- wurtzite-kesterite Ag2S4SiZn, +3% uniaxial strain along [010]: hybrid DFT (HSE06) electron effective mass m* 0.23 m_0
- N4NbTiV2 in P4/mmm, +1% biaxial strain in the (110) plane: DFT (r2SCAN) D(E) averaged from about 0.2 eV below to about 0.2 eV above E_F 0.713 states/eV per atom, E(ε) − E(0) 3.634 meV atom⁻¹, avg. in-plane stress (+ = tension) 6.367 GPa
- Cl4Ge2H2 in P21/c: r2SCAN+D3(BJ) (remark: doubtful) directional harmonic mean hole mass ⟨1/m_h*⟩⁻¹ 2.611 m_0
- Br6FeNaRb2 in Immm, spins 120° spiral: DFT-PBEsol mean nearest-neighbor separation 2.808 Å
- WPd2Pt in I4/mmm: PBEsol+DMFT highest long-lived on-site d-electron moment in the paramagnetic (PM) phase 0.010 μB, highest instantaneous on-site magnetic moment of the d electrons 0.788 μB, quasiparticle mass enhancement 1/Z 1.010
- MgCdBeSnS4 in I-4: DFT (r2SCAN) directional harmonic mean hole mass ⟨1/m_h*⟩⁻¹ 0.469 m_0
- AgFeI4 in C2: PET-OMat-S (machine-learned potential) bulk modulus B_0 4 GPa
- Br2FeI2Li in C2, +1.5% biaxial strain in the (001) plane: hybrid DFT (HSE06) computed VBM–CBM gap 2.65 eV
- Ba3BiNa3P2 in P-62m, at 3 GPa: hybrid DFT (HSE06) electron effective mass m* 0.29 m_0
- CrIr2Ru in P4/mmm, on the lattice of NbRuIr2: DFT (r2SCAN) (remark: doubtful) elastic tensor component C12 116.5 GPa, elastic tensor component C13 117.2 GPa, elastic tensor component C33 340.1 GPa, elastic tensor component C44 176.3 GPa, highest spin magnetic moment among all atomic sites 2.898 μB, Poisson's ratio (Voigt–Reuss–Hill average) 0.191
- O3W in Pm-3m, +4.5% shear strain between [110] and [001]: DFT-PBEsol E(ε) − E(0) 5.930 meV atom⁻¹, τ 3.147 GPa
- Zn2HgTe3 in P1: DFT (r2SCAN) directional harmonic mean hole mass ⟨1/m_h*⟩⁻¹ 0.348 m_0